Calculated properties

Task: estimate the PET-OMAD-S+D3(BJ) (machine-learned potential) result for HfW2S8 (P-3m1) (remark: doubtful: it relaxed to a cell whose proportions differ from the given one's by over 8%).
Answer: elastic constant C11 71.58 GPa, elastic constant C12 64.16 GPa, elastic constant C13 22.66 GPa, elastic constant C33 29.93 GPa and elastic constant C44 15.51 GPa